Simulation summary

Task: estimate the transition-state theory on rev-vdW-DF2//r2SCAN+rVV10 result for the etch step CF3I(g) → CF3 (on 1 In) + I (on 1 P) (CF3I breaking its C-I bond) on clean InP(110) (periodic surface cell, 1.47 nm² in area) (remark: not checked against measurements).
Answer: log10 of the reaction rate per free site (s⁻¹) from the gas at 1 Torr and 25 °C -3.4, log10 of the reaction rate per free site (s⁻¹) from the gas at 1 Torr and 250 °C -1.3, log10 of the reaction rate per free site (s⁻¹) from the gas at 1 Torr and 600 °C 0.1, common logarithm of the elementary-step rate constant in s⁻¹ at 25 °C, referenced to the adsorbed state -1.3, common logarithm of the elementary-step rate constant in s⁻¹ at 250 °C, referenced to the adsorbed state 4.6 and common logarithm of the elementary-step rate constant in s⁻¹ at 600 °C, referenced to the adsorbed state 7.8

Task: estimate the transition-state theory on r2SCAN+rVV10 result for the reaction GeH4(g) + Cl* → GeH3* + HCl(g) (exchange with a surface group; the two bonds swap partners) at a surface Sn atom next to Ge on Ge(001)-(2×1)-Cl surface (slab model with a 2.56 nm² lateral cell) (remark: not checked against measurements).
Answer: log10 of the reaction rate per free site in s⁻¹ from the gas at 1 Torr and 300 °C -8.6, log10 of the reaction rate per free site in s⁻¹ from the gas at 1 Torr and 400 °C -6.8 and log10 of the reaction rate per free site in s⁻¹ from the gas at 1 Torr and 500 °C -5.5

Task: estimate the transition-state theory on r2SCAN+rVV10 result for the reaction O-Ta(NMe2)4* + H2O → O-Ta(NMe2)3(OH)* + HNMe2 (co-reactant's ligand exchange; following O-H* + Ta(NMe2)5 → O-Ta(NMe2)4* + HNMe2; the grafted Ta is bonded to one O of the surface) on hydroxylated α-Al2O3(0001), with 15.3 bridging OH per nm² (1.37 nm² cell) (remark: this method missed its lab check on barriers; a higher saddle may lie on the way).
Answer: log10 of the reaction rate per free site (s⁻¹) from the gas phase at 1 Torr and 100 °C 1.9, log10 of the reaction rate per free site (s⁻¹) from the gas phase at 1 Torr and 200 °C 1.8, log10 of the reaction rate per free site (s⁻¹) from the gas phase at 1 Torr and 300 °C 1.7, log10 of the reaction rate per free site (s⁻¹) from the gas phase at 1 Torr and 400 °C 1.7, decadic logarithm of the unimolecular rate constant (s⁻¹) for reaction of the adsorbed complex at 100 °C 4.1 and decadic logarithm of the unimolecular rate constant (s⁻¹) for reaction of the adsorbed complex at 200 °C 5.7

Task: estimate the transition-state theory on rev-vdW-DF2//r2SCAN+rVV10 result for the etch step (*N)SiF3 + CH3F(g) → *N(CH3) + SiF4(g) (CH3F breaking the last Si-N back bond; once the site has reacted with 2 HF) on β-Si3N4(0001) at surface densities of 6.0 F nm⁻² and 6.0 NH nm⁻² (simulation box with 1.50 nm² in-plane area) (remark: r2SCAN+rVV10 missed its lab check on barriers).
Answer: log10 of the reaction rate per free site in s⁻¹ from the gas phase at 1 Torr and 25 °C -42.3, log10 of the reaction rate per free site in s⁻¹ from the gas phase at 1 Torr and 250 °C -23.6, log10 of the reaction rate per free site in s⁻¹ from the gas phase at 1 Torr and 600 °C -13.4, decadic logarithm of the barrier-crossing rate constant in s⁻¹ from the adsorbed state at 25 °C -37.9, decadic logarithm of the barrier-crossing rate constant in s⁻¹ from the adsorbed state at 250 °C -16.9 and decadic logarithm of the barrier-crossing rate constant in s⁻¹ from the adsorbed state at 600 °C -5.7

Task: estimate the transition-state theory on rev-vdW-DF2//r2SCAN+rVV10 result for the etch step (*O)SiCl3 + HF(g) → *OH + SiCl3F(g) (HF breaking the last Si-O back bond; once the site has reacted with 2 HCl) on SiO2(101) (α-cristobalite, 4.9 Cl/nm²) (simulation box with 1.63 nm² in-plane area) (remark: r2SCAN+rVV10 missed its lab check on barriers).
Answer: log10 of the reaction rate per free site in s⁻¹ from the gas phase at 1 Torr and 25 °C -7.0, log10 of the reaction rate per free site in s⁻¹ from the gas phase at 1 Torr and 250 °C -3.1, log10 of the reaction rate per free site in s⁻¹ from the gas phase at 1 Torr and 600 °C -0.9, decadic logarithm of the barrier-crossing rate constant in s⁻¹ from the adsorbed state at 25 °C -0.2 and decadic logarithm of the barrier-crossing rate constant in s⁻¹ from the adsorbed state at 250 °C 5.2

Q: What does transition-state theory on HSE06-D3(BJ)//r2SCAN+rVV10 with a ωB97M-V cluster correction give for the etch step (*Ge)2Ge(OH)2 + H2O(g) → (*Ge)Ge(OH)3 + *GeH (H2O breaking the Ge-Ge back bond; once the site has reacted with 1 H2O) on Ge(100)-(2×1), with one H on each dimer atom (1.28 nm² cell) (remark: r2SCAN+rVV10 missed its lab check on barriers)?
A: The log10 of the reaction rate per free site in s⁻¹ from the gas phase at 1 Torr and 25 °C is -17.4, the log10 of the reaction rate per free site in s⁻¹ from the gas phase at 1 Torr and 250 °C is -8.7, the log10 of the reaction rate per free site in s⁻¹ from the gas phase at 1 Torr and 600 °C is -4.0, the decadic logarithm of the barrier-crossing rate constant in s⁻¹ from the adsorbed state at 25 °C is -13.5, the decadic logarithm of the barrier-crossing rate constant in s⁻¹ from the adsorbed state at 250 °C is -2.1 and the decadic logarithm of the barrier-crossing rate constant in s⁻¹ from the adsorbed state at 600 °C is 4.0.

Q: What does transition-state theory on r2SCAN+rVV10 give for the reaction C2H2(g) → C2H2* (addition to dangling bonds; one C atom bonds to each site) at two top atoms that face each other across a trough (bare C and bare C) on otherwise H-covered diamond(110) (1.07 nm² cell) (remark: this method missed its lab check on barriers)?
A: The log10 of the reaction rate per free site in s⁻¹ from the gas at 1 Torr and 700 °C is 2.2, the log10 of the reaction rate per free site in s⁻¹ from the gas at 1 Torr and 900 °C is 2.4 and the log10 of the reaction rate per free site in s⁻¹ from the gas at 1 Torr and 1100 °C is 2.6.

Q: What does transition-state theory on ωB97M-V//r2SCAN+rVV10 with a CCSD(T) cluster correction give for the reaction H(g) + F* → HF(g) (abstraction by a radical) at a surface Si atom on 4H-SiC(11-20) that is otherwise covered with H (H* on an C next to the site, 1.07 nm² cell) (remark: r2SCAN+rVV10 missed its lab check on barriers; a barrierless path may exist; a lower path may exist)?
A: The log10 of the reaction rate per free site in s⁻¹ from the gas at 1 Torr and 1100 °C is -1.5, the log10 of the reaction rate per free site in s⁻¹ from the gas at 1 Torr and 1350 °C is -0.3 and the log10 of the reaction rate per free site in s⁻¹ from the gas at 1 Torr and 1600 °C is 0.6.